Computed values

| Formula | Symmetry | System | Method | Remark | CBM effective mass [m_0] | experiment |
|---|---|---|---|---|---|---|
| Ge2ZrSnO6 | P4/mmm | - | DFT-LDA | - | 0.29 | - |
| Ba2ZrSnO6 | Fm-3m | +1.5% uniaxial strain along [111] | RPBE | - | 0.45 | - |
| RbTlSnF6 | P3m1, No. 156 | - | AM05 | doubtful | 1.32 | - |
| Zn4SSe2Te | Pmm2 | +1% uniaxial strain along [100] | DFT (PBE) | - | 0.11 | - |
| Cs2SBr3I3 | R3m | - | DFT (PBEsol) | doubtful | 0.29 | - |
| WMoO6 | - | sheet, -1% in-plane uniaxial strain perpendicular to the shortest lattice vector | DFT (PBE) | - | 0.46 | - |
| YNbO4 | P-4m2 | at 6 GPa | DFT (PBEsol) | doubtful | 0.59 | - |
| La4Y2O9 | C2/m, No. 12 | -2.25% biaxial strain parallel to (001) | r2SCAN meta-GGA | - | 1.22 | - |
| HfPtSi | F-43m, No. 216 | - | DFT-LDA | - | 1.04 | - |
| tantalum pentoxide (Ta2O5) | Pmmn, No. 59 | ε_[010] = -0.75%, uniaxial | DFT (PBE) | - | 0.49 | - |
| SrPbZr2O6 | P4/mmm | on the lattice of SrCaZr2O6 | DFT (PBEsol) | doubtful | 0.83 | - |
| In2ScGa2AlN6 | Cm, No. 8 | +1% strain along the [001] axis, no transverse cell relaxation | DFT-LDA | - | 0.20 | - |
| GaAl3B2As6 | Cm, No. 8 | -1% biaxial strain parallel to (001) | rSCAN | - | 0.24 | - |
| ScAl3N4 | P3m1 | - | DFT (PBE) | - | 0.98 | - |
| KNbO3 | P4mm | - | r2SCAN meta-GGA | doubtful | 0.44 | - |
| Sr2TiSnO6 | Fm-3m, No. 225 | +2% biaxial strain parallel to (001) | DFT (PBE) | doubtful | 3.20 | - |
| PbSi5C6 | P3m1 | - | GFN1-xTB (tight binding) | - | 0.73 | - |
| CdSSe4 | Pmn2_1, No. 31 | - | MS2 | doubtful | 0.48 | - |
| M'-LuTaO4 | P2/c | +1% uniaxial strain along [010] | DFT (PBEsol) | - | 1.92 | - |
| cubic CsGeBr3 | Pm-3m | - | DFT-LDA | - | 0.11 | - |
| GeHf2O6 | C2, No. 5 | - | AM05 | - | 0.59 | - |
| B2NP | P3m1 | - | DFT (PBE) | - | 0.42 | - |
| MgBeZn2S4 | R3m | +1.2% uniaxial strain along [1-100] | DFT (PBEsol) | - | 0.22 | - |
| rock-salt TlBr | Fm-3m | - | AM05 | - | 0.30 | TlBr (phase not stated): electron mass 0.525 m_e (polaron mass, at 5 K or lower, cyclotron resonance) |
| sodium hexafluoroyttrate (Na3YF6) | Fm-3m, No. 225 | - | SCAN | - | 0.61 | - |
| Cs2PtH3F3 | Fmm2, No. 42 | - | DFT (PBEsol) | - | 1.60 | - |
| HfMoO5 | Pmn2_1, No. 31 | +2.4% strain along the [010] axis, no transverse cell relaxation | DFT (PBE) | - | 1.21 | - |
| Ge2Y2Te5 | P-3m1, No. 164 | - | rev-vdW-DF2 | - | 0.20 | - |
| Cs3BrI2 | C2/m, No. 12 | +2% biaxial strain parallel to (010) | DFT (PBEsol) | - | 0.29 | - |
| geikielite (magnesium titanate) | - | - | DFT (PBEsol) | doubtful | 3.27 | - |
| Sr2HfSnO6 | Fm-3m, No. 225 | - | r2SCAN meta-GGA | - | 0.36 | - |
| GaAl2B3N6 | Cm, No. 8 | +1.5% strain along the [010] axis, no transverse cell relaxation | vdW-DF-C09 | - | 0.56 | - |